{"compound": "a-InGaZnO₄ (cooling rate 270 K/ps)", "system": "O atom (bonded to 1 In and 2 Ga; 2.89 Å from the defect) at interstitial H (charge +1; as a hydroxyl; nearest metals Ga at 2.3 Å, Ga at 2.5 Å, In at 3.2 Å, Ga at 3.4 Å and In at 3.5 Å)", "method": "r²SCAN", "remark": "such values missed their lab check; a learned potential made the glass; includes a lasting rearrangement of the glass", "C_Q (e²qQ/h) of ¹⁷O [MHz]": 5.47, "quadrupolar asymmetry": 0.64}
{"compound": "Ru", "space_group": "P6₃/mmc, hexagonal", "system": "Mo_{Ru}", "method": "LAK + defect scattering theory", "isotropic average of the dilute-limit defect resistivity per at.% [μΩ cm per at.%]": 1.35}
{"compound": "the gas-phase ion-pair formation e⁻ + SbH2(SH) → SbH(SH)⁺ + H⁻ + e⁻", "method": "PBE0-D3(BJ)//ωB97X-D3(BJ)", "remark": "not checked against measurements", "Eth (thermochemical, 0 K) [eV]": 9.80}
{"compound": "gas-phase reaction AuMe(OH2) → AuMe + H2O", "method": "a collision-limit estimate on r2SCAN-D4//PBE0-D3(BJ)", "remark": "not checked against measurements", "upper-limit estimate of log10(k∞ / s⁻¹) at T = 200 °C": 8.2, "upper-limit estimate of log10(k∞ / s⁻¹) at T = 300 °C": 9.5, "upper-limit estimate of log10(k∞ / s⁻¹) at T = 400 °C": 10.4}
{"compound": "the asymmetric 22.6° grain boundary (13 -11 3)/(7 13 -9) (Σ13) in fcc Cu", "method": "RPBE", "remark": "not checked against measurements", "GB energy [J/m^2]": 0.64}
{"compound": "H-passivated Si(110)", "system": "reaction BCl3(g) + H* → BCl2* + HCl(g) (exchange with a surface group; the two bonds swap partners) at a surface Si atom, 1.25 nm² cell", "method": "ωB97M-V//r2SCAN+rVV10 with a CCSD(T) cluster correction", "remark": "not checked against measurements", "ΔE‡ (from the adsorbed state) [eV]": 2.21, "transition state energy with respect to the isolated reactants [eV]": 1.89, "reverse activation energy from the adsorbed products [eV]": 1.30, "overall energy barrier including desorption (largest rise from any state to a later one) [eV]": 2.21}
{"compound": "amorphous Ta₄N (a-Ta₄N)", "system": "without spin", "method": "r²SCAN", "remark": "not checked against measurements; a learned potential made the glass; rough, from one cell", "bulk modulus [GPa]": 220}
{"compound": "the aqueous cleavage of the W-O bond of WO2(OH)-OWO2OH (a cluster model of WO3) by NH3", "system": "3 further explicit waters, etchant at 1 mol/L, a path on which the metal first binds the new group", "method": "ωB97M-V/C-PCM//B3LYP-D4", "remark": "this method missed its lab check; the metal has fewer neighbors than in many solids, so may react far more easily than its film; the metal may hold too few waters; ωB97M-V's barriers on metals are below measured ones; forms with a further bridge, which can be much lower, were left out", "maximum Gibbs energy rise from the reactants or any minimum to a later transition state at 25 °C [kJ/mol]": 67.5, "base-10 logarithm of the per-bond Eyring rate in s⁻¹ at 25 °C and an etchant concentration of 1 mol L⁻¹": 1.0}
{"compound": "loss of one H atom from adsorbed CH₃NH₂ to the Mo(110) surface, leaving CH₃NH* and H*", "method": "harmonic transition-state theory on r2SCAN+rVV10//rev-vdW-DF2", "remark": "the same calculation in rev-vdW-DF2 missed its lab check on barriers", "log10 of the forward rate coefficient in s⁻¹ at 200 °C": 6.2, "log10 of the forward rate coefficient in s⁻¹ at 300 °C": 7.3, "log10 of the forward rate coefficient in s⁻¹ at 400 °C": 8.1, "log10 of the reverse rate coefficient in s⁻¹ per surface site at 300 °C, for unit coverages of the reacting species": -1.1, "base-10 logarithm of the reactive sticking coefficient at 300 °C": 0.0}
{"compound": "hydroxylated monoclinic HfO2(-111), with 2.3 terminal OH and 2.3 bridging OH per nm²", "system": "Hf atom (in Cl2HHfO; bonded to O and 2 Cl, and to 3 O of the surface) of the adsorbed product of the step O-HfCl3* + H2O → O-HfCl2(OH)* + HCl (earlier: HfCl4 binds at O-H and loses Cl as HCl), coverage 0.76 per nm²", "method": "PBEsol ΔSCF on r2SCAN+rVV10 geometries", "remark": "its lab check passed, but had no case like this; the product may have lower forms; less sure for a transition metal in a compound", "Hf 4f7/2 BE shift from the substrate signal [eV]": 0.48}
{"compound": "4H-SiC", "space_group": "P63mc", "system": "interstitial Ru, in its lowest form at each charge", "method": "DD-r2SCAN", "remark": "not checked against measurements", "algebraically smallest eigenvalue of Pij, the elastic dipole tensor, in the +1 charge state with EF at the valence-band edge (positive if the crystal expands) [eV]": 11.4, "elastic dipole P_mid (intermediate eigenvalue, positive for outward expansion of the crystal), charge +1, EF = VBM [eV]": 20.0, "largest eigenvalue of the defect force-dipole tensor at charge +1, with the Fermi level at the valence band edge (positive when the defect expands the lattice) [eV]": 27.1}
{"compound": "the reaction Ti(NH2)Br3* → Ti(NH2)Br2* + Br* on N/Ti-terminated TiN(100)", "method": "rev-vdW-DF2", "titanium-bromine distance in the activated complex (bond being broken) [Å]": 3.98, "magnitude of the imaginary frequency at the transition state in the rigid-slab approximation [cm^-1]": 28, "net adsorbate charge at the transition state from Bader analysis [e]": -0.81, "zero-point energy correction to the forward activation energy [eV]": -0.02}
{"compound": "amorphous In-Ga-Zn oxide (In:Ga:Zn = 1:3:6)", "system": "Ga atom (bonded to 4 O; 2.07 Å from the defect) at an O vacancy (charge +2; the missing O was bonded to 1 Ga and 3 Zn; nearest metals Ga at 2.1 Å, Zn at 2.4 Å, Zn at 2.4 Å, Zn at 2.6 Å and Zn at 2.9 Å)", "method": "HSE06 on r2SCAN geometries", "remark": "such values missed their lab check; a learned potential made the glass; includes a lasting rearrangement of the glass", "quadrupole interaction constant C_Q of the ⁷¹Ga nucleus [MHz]": 20.7}
{"compound": "amorphous multicomponent oxide with In, Ga and Zn cations in a mole ratio of 2:1:1", "system": "O atom (bonded to 4 In; 3.39 Å from the defect) at interstitial H (charge +1; as a hydroxyl; nearest metals In at 2.5 Å, Ga at 2.7 Å, In at 2.7 Å, In at 2.8 Å and In at 3.1 Å)", "method": "LAK on r2SCAN geometries", "remark": "such values missed their lab check; a learned potential made the glass", "C_Q (e²qQ/h) of ¹⁷O [MHz]": 2.84}
{"compound": "the gas-phase dissociative electron attachment e⁻ + dmp → (CH3)2NCH2CH2 + CH2⁻", "system": "parent molecule: 3-dimethylaminopropyl radical", "method": "PBE0-D3(BJ)//ωB97X-D3(BJ)", "remark": "not checked against measurements", "Eth (thermochemical, 0 K) [eV]": 3.62}
{"compound": "transformation of surface-bound Mo(NH₂)Cl into surface-bound Mo(HCl)(NH) on the Mo/N-terminated (001) facet of β-phase Mo₂N", "method": "rev-vdW-DF2", "remark": "this method puts whole depositions too far uphill; the program warned about an electronic state", "reaction energy for separately adsorbed reactants and products [eV]": 2.60}